Calculations on the point defect Nᵢ in 3C-silicon carbide (No. 216) (3C polytype, charge +2, spin 1/2, about C2v symmetry, nucleus: C with 1 N at 1.26 Å and 2 Si at 1.89 Å, 1.26 Å from the atom with the most spin) with r2SCAN on HSE06 geometries (remark: in a test radical the isotropic part was over 25% off the all-electron value) yield an isotropic ¹³C hyperfine coupling a of -18.1 MHz and an axial ¹³C hyperfine coupling b (A∥ = a + 2b) of 20.6 MHz.